## HfNb3N4 [P-6m2], -0.75% biaxial strain in the (10-10) plane
DFT-PBEsol results
density of states within about 0.2 eV of the Fermi energy: 0.185 states/eV per atom
strain energy per atom: 2.838 meV per atom
mean biaxial stress (tension positive): -5.402 GPa